Simulation summary

Compound & Symmetry & Theory & Volume [Å³ per atom] \\
\hline
Hg5Sn3Se8 & R-3m, No. 166 & HSE06 & 24.5 \\